Simulation summary

Formula	Space group	System	measured	Theory	Remark	Result
A15 trichromium silicide	-	+2.25% shear strain between [110] and [001]	-	DFT (PBE)	-	density of states within about 0.2 eV of the Fermi level 0.686 states/eV per atom
L12 MnZn3	Pm-3m	-	MnZn3 (α): ordered moment = 2.5 μB (for Mn, neutron diffraction)	TPSS	not the ground state	density of states within about 0.2 eV of the Fermi level 0.554 states/eV per atom; mean Fermi velocity 5.023 10⁵ m/s; spin polarisation near the Fermi level -29.43 %; largest spin moment on one atom 2.876 μB
ReWTe3S	-	sheet	-	WC	-	density of states within about 0.2 eV of the Fermi level 0.345 states/eV per atom
TiNbMo2	Imm2	-2.25% biaxial strain in the (001) plane, other dimensions held	-	DFT (PBE)	-	density of states within about 0.2 eV of the Fermi level 0.778 states/eV per atom; energy relative to the unstrained cell 23.63 meV/atom; mean in-plane stress, positive in tension -10.94 GPa
Au2Sc	I4/mmm	-	-	vdW-DF	-	density of states within about 0.2 eV of the Fermi level 0.381 states/eV per atom; mean Fermi velocity 5.601 10⁵ m/s
AlGaNiRu	P4mm	-	-	r2SCAN meta-GGA	-	density of states within about 0.2 eV of the Fermi level 0.324 states/eV per atom; mean Fermi velocity 5.581 10⁵ m/s
Pt2Co3Re3	Amm2	-	-	WC	-	density of states within about 0.2 eV of the Fermi level 0.884 states/eV per atom; spin polarisation near the Fermi level -11.26 %; largest spin moment on one atom 1.357 μB
VO2	P42/mnm	on the lattice of SnO2	-	DFT (PBEsol)	-	density of states within about 0.2 eV of the Fermi level 1.052 states/eV per atom; spin polarisation near the Fermi level 100 %; largest spin moment on one atom 1.034 μB
MoW2Si6	Fmmm	+1.6% uniaxial strain along [010], other dimensions held	-	DFT-LDA	doubtful	density of states within about 0.2 eV of the Fermi level 0.109 states/eV per atom
PdTiMoSe6	-	sheet, +2.4% biaxial strain in its plane	-	DFT (PBE)	-	density of states within about 0.2 eV of the Fermi level 0.273 states/eV per atom; energy relative to the unstrained cell 9.004 meV/atom; mean in-plane stress, positive in tension 1.626 N/m
SbTaP2I2	P-6m2	-	-	PBE+D3(BJ)	-	density of states within about 0.2 eV of the Fermi level 0.458 states/eV per atom
LuIn2Ga	P4/mmm	+0.8% uniaxial strain along [100]	-	RPBE	-	density of states within about 0.2 eV of the Fermi level 0.400 states/eV per atom; mean Fermi velocity 7.732 10⁵ m/s; uniaxial stress, positive in tension 0.635 GPa
Na	Im-3m	-	-	r2SCAN+SOC	-	density of states within about 0.2 eV of the Fermi level 0.440 states/eV per atom; mean Fermi velocity 11.21 10⁵ m/s
SrNbAsS6	P312	-	-	DFT (PBEsol)	doubtful	density of states within about 0.2 eV of the Fermi level 0.250 states/eV per atom
Ag	Fm-3m	-	-	DFT-LDA	-	density of states within about 0.2 eV of the Fermi level 0.276 states/eV per atom; mean Fermi velocity 13.87 10⁵ m/s
Ru4WNbTa2	P4mm	at 8 GPa	-	DFT (PBEsol)	-	density of states within about 0.2 eV of the Fermi level 0.936 states/eV per atom